First-principles data

formula, space group, case, functional, result
HfGeSe4, "I41/a, #88", -, PET-MAD-S 1.6 (machine-learned potential), mean atomic volume 22.8 A^3/atom
Al2Cu3Au, "C2/c, #15", "neutral antisite aluminum on the copper sublattice (next to 6 Al, 2 Au and 4 Cu), 48-atom simulation cell, with respect to the elemental phases", PET-MAD-S 1.6 (machine-learned potential), energy of formation 0.33 eV
lithium bromide, "P42/mnm, #136", "tellurium substitutional on bromine, sublattice concentration 1/16", PBEsol, substitution energy E_sub 3.32 eV
ZrRhAs, F-43m, "(110) surface, 10.7 Å film", HSE06, calculated E_gap 0.47 eV
AlGaAs2, "P3m1, #156", "lead substitutional on gallium (site 1 of 3), sublattice concentration 1/12", r2SCAN, cell length a 4.025 Å; c 19.88 Å; ⟨d⟩ from the doped site to its 4 NNs 2.715 Å; ΔV/V (per-atom volumes) 1.815 %
Ba2Sr3Ca4, C2/m, "neutral Ba interstitial, 36-atom cell", r2SCAN, average DOS within approximately ±0.4 eV of the Fermi level 1.305 states/eV per atom
Nb3Si5C8, "P3m1, #156", "tantalum substitutional on niobium (site 3 of 3), 8.33% Ta doping", HSE12, average DOS within approximately ±0.4 eV of the Fermi level 0.210 states/eV per atom
HfZnCuLiS4, "P222, #16", -, r2SCAN, heat of formation -1.20 eV atom⁻¹